Computed values

1. Ba4CuAuAs2 in P4/nmm, superlattice with 2/2 periodicity: HSE cell volume per atom 31.6 A^3/atom
2. ZrSnS2TeSe in Pm, 2 + 2 superlattice: r²SCAN+D3(BJ) cell volume per atom 26.2 A^3/atom
3. CsKAgF5 in Pmm2, superlattice with 2/2 periodicity: PET-MAD-S 1.6 (machine-learned potential) cell volume per atom 20.1 A^3/atom
4. ordered Cr4In0.5Ga0.5 in P4/n, superlattice with 2/2 periodicity: r²SCAN-L cell volume per atom 12.4 A^3/atom